Simulation summary

compound  symmetry  functional  remark  volume [Å³ per atom]
CaIrZn2  Cmcm, No. 63  r2SCAN+SOC  -  19
ClHSZr  R3m, No. 160  HSE06+D3  -  17
F8Ni2Pt  C2/m, No. 12  DFT-PBEsol  not the ground state  12
MnTe8Ti  P422, No. 89  DFT-HSE06  doubtful: it relaxed to a cell whose proportions differ from the given one's by over 8%  31
Fe2Pd8Au  C2/m  MACE-MPA-0 (machine-learned potential)  -  15
Pd4Sb4Zr3  I-42m, No. 121  DFT-PBEsol  -  22
Zn5HgTe6  P31m  DFT-PBEsol  -  29
Mg6STe5  C2/m, No. 12  PET-OMat-S (machine-learned potential)  -  25